| Crystal | Space group | System | Functional | Remark | Defect formation energy [eV] | experiment |
|---|---|---|---|---|---|---|
| HfSnO4 | I41md | neutral Hf-on-Sn antisite, 24-atom cell, from the pure elements | DFT (LDA) | doubtful: it includes the strain energy of another functional's geometry | -6.3 | - |
| NbSiC2 | P3m1 | neutral V_C (site 4 of 6), 48-atom cell, from the pure elements | DFT-PBEsol | - | 0.2 | - |
| V2CrAuO7 | C2 | neutral Cr_i, 33-atom cell, from the pure elements | DFT-PBEsol | - | 0.8 | - |
| AlGa4InN6 | Cm | neutral In_Ga (site 4 of 4), 36-atom cell, from the pure elements | PBEsol+D3 | doubtful: it includes the strain energy of another functional's geometry | 1.3 | - |
| GeSi5 | I-4m2 | neutral V_Ge, 30-atom cell, Ge-rich | RPBE | doubtful: it includes the strain energy of another functional's geometry | 2.6 | - |
| α-tin | Fd-3m | neutral V_Sn, 32-atom cell, from the pure elements | GFN1-xTB (tight binding) | - | 1.4 | Sn (I41/amd): vacancy formation energy 0.5 eV (polycrystal, cast sample, positron annihilation) |
| ordered AlP0.5As0.5 | P3m1 | neutral H_i, 48-atom cell, from the pure elements | r2SCAN+D4 | doubtful: it includes the strain energy of another functional's geometry | 2.2 | - |
| NbWSe2Te2 | P-6m2 | neutral Se vacancy, 24-atom cell, from the pure elements | rev-vdW-DF2 | - | 2.6 | - |
| A15 Ti3Sb | - | neutral Ti_Sb, 32-atom cell, Ti-rich | DFT (r2SCAN) | - | -0.1 | - |
| PtCs2Cl3F3 | Fmm2 | neutral V_Cl (site 2 of 2), 36-atom cell, from the pure elements | DFT-PBEsol | - | 2.1 | - |
| AlGa3In2Sb6 | P3m1 | neutral V_In (site 2 of 2), 36-atom cell, from the pure elements | DFT (LDA) | - | 1.6 | - |
| SnSSe | P3m1 | neutral Se_Sn (site 1 of 2), 24-atom cell, from the pure elements | optB88-vdW | doubtful: it includes the strain energy of another functional's geometry | 1.7 | - |
| In2Sc5N7 | C2/m | neutral V_Sc (site 2 of 3), 42-atom cell, from the pure elements | SevenNet-0 (machine-learned potential) | - | 6.3 | - |
| karelianite (vanadium trioxide) | - | neutral v_O, 40-atom cell, O-rich | DFT-PBEsol | - | 5.4 | - |
| ordered In0.5Ga0.5N | P-4m2 | neutral Ga_i, 32-atom cell, from the pure elements | DFT-PBE | doubtful: it includes the strain energy of another functional's geometry | 5.9 | - |
| CuPt-type In0.5Ga0.5P | - | neutral V_P (next to 1 Ga and 3 In), 28-atom cell, from the pure elements | LAK | doubtful: it includes the strain energy of another functional's geometry | 2.5 | - |